Calculated properties

formula & space group & system & functional & remark & result \\
\hline
Mo2S2SeTe & - & sheet & BEEF-vdW & doubtful & IP 5.3 eV \\
LaCuIn & P31m & Mg substituting for In, 1 in 9 & BEEF-vdW & - & mean density of states in a window of roughly ±0.4 eV centred on E$_{F}$ 0.727 states/eV per atom \\
LaRh$_{3}$B$_{2}$ & P6/mmm & - & PBEsol+DMFT & - & maximum dynamically screened moment of a d shell in the paramagnetic state 0.031 μ_B; highest instantaneous on-site magnetic moment of the d electrons 1.247 μ_B; quasiparticle mass enhancement 1.055 \\
HgZn3Se3Te & P3m1 & S substituting for Te, 1 in 4 & HSE06 & - & energy of substitution -0.6 eV \\